DFT results

transition-state theory on ωB97M-V//r2SCAN+rVV10 predicts that MoO2Cl2 adsorbed on a full inhibitor layer of (diethylamino)trimethylsilane (bound by SiMe3(NEt2) + H* → SiC3H9* + C4H11N; 2.8 per nm²) on amorphous SiO2 with 4.1 OH per nm² (1.45 nm² cell, gas at 10 Pa) (remark: not checked against measurements; one patch of a glass that a learned potential made; the slab has a lower form; with estimated vibrations) has a base-10 logarithm of the equilibrium fractional coverage of the intact adsorbate at 400 °C, without reactions of -9.4. PBEsol predicts that wurtzite GaN doped with 8.33% La on the cation sites ((0001) film, +1% biaxial strain, one Ga₄₄La₄N₄₈ SQS, single-domain) (remark: not checked against measurements) has a 33 component of the piezoelectric stress tensor e of 1.05 C m⁻², a 31 component of the piezoelectric stress tensor e of -0.39 C m⁻², a 15 component of the piezoelectric stress tensor e of -0.30 C m⁻² and an effective e31 of a clamped film of -0.72 C m⁻². transition-state theory on optB88-vdW//r2SCAN+rVV10 predicts that MoCl5 adsorbed on a full inhibitor layer of 1,2-ethanedithiol (bound by ethanedithiol + NH2* → C2H5S2* + NH3; 3.4 per nm²) on amorphous Si₃N₄ surface with 4.3 NH₂ nm⁻² and 4.3 NH nm⁻² (1.16 nm² periodic slab model) (remark: not checked against measurements; one patch of a glass that a learned potential made; the reference layer relaxed to a lower form; the slab has a lower form; with estimated vibrations) has an Arrhenius activation energy of molecular desorption at 400 °C of 1.12 eV, a lg(k_des/s⁻¹), molecular desorption, T = 250 °C of 6.9, a lg(k_des/s⁻¹), molecular desorption, T = 400 °C of 9.3 and a lg(k_des/s⁻¹), molecular desorption, T = 550 °C of 10.8. binary-encounter-Bethe (BEB) theory on Hartree-Fock orbitals with an ωB97M-V threshold gives gaseous TiEtCl2 (name: dichloro(ethyl)titanium) (remark: not checked against measurements; Hartree-Fock's electronic state may differ from DFT's) a peak total electron-impact ionisation cross-section of 14.8 Å² and an electron energy at which the ionization cross section peaks of 73 eV. r2SCAN-D4//ωB97X-D3(BJ) gives the gas-phase dissociative electron attachment e⁻ + AlH(NHMe) → Al(NHMe) + H⁻ (remark: not checked against measurements) an Eth (thermochemical, 0 K) of 1.34 eV. r²SCAN predicts that P_C at the (110) APB in cubic C1 Si1 in F4̄3m (after in-plane rigid-body translation from the ideal configuration, in the +1 charge state) (remark: not checked against measurements; the reference site may not be converged) has a segregation energy at the site closest to the fault plane (negative = bound) of -1.443 eV. ωB97X-D3(BJ) gives gaseous Ta(NH2)⁻ (quartet, anion of: amidotantalum) a harmonic vibrational frequency of mode 1 of 6 (ascending order) of 347 cm⁻¹, a harmonic vibrational frequency of mode 2 of 6 (ascending order) of 451 cm⁻¹, a harmonic vibrational frequency of mode 3 of 6 (ascending order) of 559 cm⁻¹, a harmonic vibrational frequency of mode 4 of 6 (ascending order) of 1534 cm⁻¹, a harmonic vibrational frequency of mode 5 of 6 (ascending order) of 3488 cm⁻¹ and a harmonic vibrational frequency of mode 6 of 6 (ascending order) of 3577 cm⁻¹. PBE0-D3(BJ)//ωB97X-D3(BJ) predicts that the gas-phase dissociative ionization e⁻ + RuOBr2 → RuBr2 + O⁺ + 2 e⁻ (remark: not checked against measurements; a ground state's spin is unsure) has an Eth (thermochemical, 0 K) of 17.94 eV. transition-state theory with Eckart tunneling on CCSD(T)//ωB97X-D3(BJ) predicts that the gas-phase formation of MoO₂(NH₂NH)Br and HBr from MoO₂Br₂ and N₂H₄ by protonolysis (remark: the same calculation in ωB97M-V missed its lab check on rates; its basis overbinds saddles with such heavy atoms, so the barrier is probably too low) has a log10 of the bimolecular rate constant in cm³/(molecule·s) at 100 °C (high-pressure limit) of -16.9, a log10 of the bimolecular rate constant in cm³/(molecule·s) at 200 °C (high-pressure limit) of -16.6, a log10 of the bimolecular rate constant in cm³/(molecule·s) at 300 °C (high-pressure limit) of -16.3 and a log10 of the bimolecular rate constant in cm³/(molecule·s) at 400 °C (high-pressure limit) of -16.1. r²SCAN predicts that the symmetric (111)[11̄0] tilt boundary of a rutile SnO₂ bicrystal (remark: not checked against measurements) has a work of separation of 3.16 J/m². r2SCAN+rVV10 gives the reaction Si-H + NH3 → Si-NH2 + H2 of one molecule with one Si-H bond in amorphous SiN:H network in which H makes up 20% of the atoms (Si₄₄N₆₂H₂₆ cell) (attack at Si with bonds of 1.48 Å to H and 1.72, 1.73 and 1.75 Å to N, leaving H attached to 1 Si, at one 1.48 Å bond selected for a low-energy TS) (remark: this method missed its lab check on reaction energies; the glass is a bond-switching model) a ΔG_rxn (25 °C, gas-phase byproduct, each gas at 1 bar) of -0.80 eV, a ΔG_rxn (400 °C, gas-phase byproduct, each gas at 1 bar) of -0.69 eV and a ΔG_rxn (900 °C, gas-phase byproduct, each gas at 1 bar) of -0.60 eV. B3LYP-D4/C-PCM with no outer waters predicts that the aqueous [Ga(C₄H₅O₆)(H₂O)₅]²⁺ ion (octahedral, singlet, ligand bound by 1 carboxyl O, protonated at alcohol O ×2 and carboxyl O; ligand, in any protonation state: L-tartrate) has a maximum harmonic vibrational wavenumber of 3792 cm⁻¹. ωB97M-V//ωB97X-D3(BJ) predicts that the product complex of the gas-phase reaction RuCp2 + SiH(NH2)3 → RuHCp + Si(NH2)3(cyclo[CHCHCHCHCH]) (singlet; second reactant: a molecular model of a hydride on nitride; surface modeled: silicon nitride) (remark: not checked against measurements) has a 298 K enthalpy referenced to the isolated reactants of 83.4 kJ mol⁻¹. RPBE gives Ni at the coincidence interface of Ru(0001) with β-Si₃N₄(0001) (Γ = 1/1.58 atoms/nm², 25:3 interface supercell, twisted by 30°, Si₃N₄ lattice strained 2.6% and 2.6%) (remark: not checked against measurements; an idealized interface, with no sites tried inside the Si3N4) an E_seg at the most favorable segregation site, relative to a substitutional site in bulk Ru (negative if bound) of -0.80 eV. transition-state theory on rev-vdW-DF2//r2SCAN+rVV10 predicts that the reaction WCl5 → WCl4* + Cl* at a full inhibitor layer of acetic acid (bound by AcOH → C2H3O2* + ½ H2; 5.6 per nm²) on bare (100) face of TiN (surface cell area 1.78 nm², p = 10 Pa) (remark: not checked against measurements; a higher saddle may lie on the way; a product has no bond to the surface, and might desorb; each molecule is taken to wait as the bound ion; the adsorbed precursor is ionized, so this holds only at about one per cell; the product can fall back, so it assumes a further step that takes 1 s; with estimated vibrations) has a common logarithm of the net per-site reaction rate in s⁻¹ at 250 °C, competition from other reactions ignored of -30.9, a common logarithm of the net per-site reaction rate in s⁻¹ at 400 °C, competition from other reactions ignored of -27.4 and a common logarithm of the net per-site reaction rate in s⁻¹ at 550 °C, competition from other reactions ignored of -25.1. ωB97X-D3(BJ) predicts that the reactant complex of the gas-phase protolysis Ir(C2H4)2Cp + HCl → Ir(C2H4)2Cl + CpH (singlet state) has an Ir-C bond length (bond that breaks during the reaction) of 2.21 Å, an iridium-carbon bond order from Mayer analysis for the bond that the reaction breaks of 1.98, a H-Cl bond length (bond that breaks during the reaction) of 1.31 Å, a hydrogen-chlorine bond order from Mayer analysis for the bond that the reaction breaks of 0.88, a r_Ir–Cl (bond formed during the reaction) of 3.79 Å and a MBO(Ir–Cl) for the bond formed during the reaction of 0.03.